Computed values

According to r2SCAN+rVV10, InCrSe3 in R3m (remark: the magnetic order is undecided) has a magnetic moment of 0.60 μB per atom.